First-principles data

Crystal  Case  Theory  Length of the new H-Sb bond in the product [Å]
otherwise clean (110)-oriented GaSb surface  reaction PHC(CH3)3* → PH* + H* + CH2C(CH3)2(g) (β-hydride elimination; the group's β H atom goes to a surface Sb atom that is three or more bonds from its site) at two bonded surface atoms (Ga-PHC(CH3)3 and Sb-H), 1.58 nm² cell  r2SCAN+rVV10  1.75